Simulation summary

crystal	symmetry	method	computed min. direct gap [eV]
monoclinic VHfNaSe4	Cm	r2SCAN+rVV10	0.29
tarbuttite (zinc hydroxyphosphate)	-	PBE	3.37